DFT results

SnSi3Ge4 in No. 215 was studied in LDA, where its E_mix (ref. SiGe and SnGe, both F-43m) equals 32.70 meV/atom.